crystal & space group & system & theory & remark & result \\
\hline
wurtzite GaN & P63mc & Ca on Ga's site next to Sc on Ga's site, charge 0, spin 1/2, about C1 symmetry, nucleus: Ga with 4 N at 1.93 to 1.95 Å, 3.36 Å from the atom with the most spin & HSE06 & - & e²qQ/h for ⁶⁹Ga -3.93 MHz; EFG asymmetry parameter η 0.36; site spin magnetisation (Voronoi-cell integration) -0.002 electrons; site-projected net spin of s character (PAW sphere) -0.001 electrons; integrated p spin density inside the atomic PAW sphere -0.001 electrons \\
beta-Ga2O3 & - & Ca–vacancy complex (Ca(Ga)–Vac(O)), charge 0, spin 1/2, on the O site with 3 Ga at a mean 1.91 Å and the Ga site with 6 O at a mean 2.00 Å, about C1 symmetry, nucleus: Ga with 3 O at 1.83 to 1.86 Å, with the most spin & DD-PBE0 on HSE06 geometries & this charge is never the stable one & e²qQ/h for ⁶⁹Ga 22.6 MHz; site spin magnetisation (Voronoi-cell integration) 0.478 electrons \\